DFT results

Within r2SCAN shifted to the HSE06 gap, Na2W4O13 (C2/m) is found to have a refractive index at 589 nm (at 46° from a) of 2.12, a refractive index at 589 nm (at 39° from c) of 2.19 and a refractive index at 589 nm (along b) of 2.37.

Within DFT (r2SCAN), HfPtAu2 (Pmmn) is found to have a states at the Fermi level of 0.38 per eV per atom.

Ir5 Nb4 Zr1 (P4/mmm) was studied in DFT (r2SCAN), where its reflectance (450 nm) equals 61 %, its reflectance (550 nm) equals 56 %, its reflectance (633 nm) equals 51 % and its reflectance (650 nm) equals 50 %.

Bi6 O12 Os1 (R$\bar{3}$) was studied in DFT (r2SCAN), where its energy of formation equals -1.25 eV per atom.

Within DFT (r2SCAN), Au6 Mg5 Sn1 (Cmmm) is found to have a colour CIELAB (L*) of 92, a colour CIELAB (a*) of 0.00, a colour CIELAB (b*) of 0.00 and a colour CIELAB (C*) of 0.00.

Within DFT (r2SCAN), Hf1 Pd6 Ta1 (P6$_{3}$/mmc) is found to have a field gradient Vzz (Hf) of 1.66 ×10²¹ V/m², a field gradient's asymmetry (Hf) of 0.00, a quadrupole coupling size (Hf) of 135 MHz, a highest NQR line (Hf) of 29.0 MHz, a field gradient Vzz (Ta) of -20.5 ×10²¹ V/m² and a field gradient's asymmetry (Ta) of 0.00.

Fr1 O8 Sc1 Se2 (P$\bar{3}$) was studied in DFT (r2SCAN), where its electron mass (in the ab plane) equals 1.4 m_e and its electron mass (along c) equals 32 m_e.

Within DFT (r2SCAN), Al2 Rh1 Zn1 (I$\bar{4}$m2) is found to have a volume of 13.9 Å³ per atom.

Cl4 Hg1 Sn1 Tl2 (C2/m) was studied in r2SCAN+rVV10, where its mean Bader charge (Tl) equals 0.71 e, its mean Bader charge (Hg) equals 0.04 e, its mean Bader charge (Sn) equals 1.34 e and its mean Bader charge (Cl) equals -0.70 e.

Au11 Ba1 Pd1 (C2/m) was studied in DFT (r2SCAN), where its mean Bader charge (Ba) equals 1.42 e, its mean Bader charge (Pd) equals 0.00 e and its mean Bader charge (Au) equals -0.13 e.

Within DFT (r2SCAN), Ni2 Ti3 Zn3 (P$\bar{6}$2m) is found to have a quadrupole coupling size (Ni) of 14.9 MHz, a highest NQR line (Ni) of 7.43 MHz, a field gradient Vzz (Zn) of -4.82 ×10²¹ V/m², a field gradient's asymmetry (Zn) of 0.91, a quadrupole coupling size (Zn) of 14.2 MHz and a highest NQR line (Zn) of 3.82 MHz.

Within DFT (r2SCAN), Ir1 Ru4 Sc5 (P4/mmm) is found to have an interband ε2 (0.5 eV) of 35, an interband ε2 (0.75 eV) of 18, an interband ε2 (1 eV) of 14, an interband ε2 (1.25 eV) of 9.2, an interband ε2 (1.5 eV) of 6.4 and an interband ε2 (2 eV) of 7.9.